Simulation summary

compound, functional, remark, energy change on exchange with a top-layer atom [eV]
"lone Co adatom on the Si-alloyed Cu(100) surface, with Si in 25% of top-layer sites", r²SCAN+rVV10, "the adatom is metastable, as it's lower once it enters or rearranges the surface; the added element's arrangement is assumed", -0.308